Simulation summary

ferroelectric orthorhombic hafnia, substitutional C impurity at the O site neighboring a substitutional Zr impurity at the Hf site, charge +1, spin 1/2, on the O site with 4 Hf at a mean 2.18 Å, about C1 symmetry, nucleus: Zr with 7 O at 1.97 to 2.80 Å and 1 C at 2.25 Å, part of the defect, 2.25 Å from the atom with the most spin by r²SCAN on HSE06 geometries (remark: the electron may be partly the host's own) => CQ(⁹¹Zr) 50.2 MHz, net spin within the atom's Voronoi cell 0.000 electrons
monoclinic zirconium dioxide in P2₁/c, substitutional N impurity at the O site neighboring F in an interstitial position, charge -1, spin 1/2, on the O site with 3 Zr at a mean 2.09 Å, about C1 symmetry, nucleus: Zr with 7 O at 2.05 to 2.29 Å, 4.4 Å from the atom with the most spin by HSE06 (remark: this charge is never the stable one) => CQ(⁹¹Zr) -29.6 MHz, asymmetry parameter η 0.46, net spin within the atom's Voronoi cell 0.004 electrons, s-projected spin magnetization within the atom's PAW sphere 0.001 electrons, l = 1 component of the spin population in the atom's PAW sphere 0.001 electrons, d contribution to the site's PAW-sphere spin magnetisation 0.003 electrons
HfZrO4 in Pc, Y on Hf's site, polar orthorhombic phase, Hf and Zr in alternate (001) planes, charge 0, spin 1/2, about C1 symmetry, nucleus: Zr with 7 O at 2.05 to 2.23 Å, 3.16 Å from the atom with the most spin by HSE06 (remark: a lower, rearranged state exists; the defect's images may have set the spin's place) => CQ(⁹¹Zr) 17.4 MHz, asymmetry parameter η 0.54, net spin within the atom's Voronoi cell -0.006 electrons, s-projected spin magnetization within the atom's PAW sphere -0.001 electrons, d contribution to the site's PAW-sphere spin magnetisation -0.005 electrons
low quartz (silicon dioxide), substitutional Zr impurity at the Si site neighboring Cu in an interstitial position, charge +2, spin 1/2, about C1 symmetry, nucleus: Zr with 4 O at 1.88 to 2.06 Å, part of the defect, 3.0 Å from the atom with the most spin by HSE06 (remark: not checked against measurements) => CQ(⁹¹Zr) -82.1 MHz, asymmetry parameter η 0.42
zirconium orthosilicate in I4₁/amd, substitutional Al impurity at the Si site neighboring H in an interstitial position, charge +1, spin 1/2, about C1 symmetry, nucleus: Zr with 8 O at 2.06 to 2.32 Å, 2.23 Å from the atom with the most spin by DD-PBE0 on HSE06 geometries => CQ(⁹¹Zr) -18.4 MHz, net spin within the atom's Voronoi cell -0.010 electrons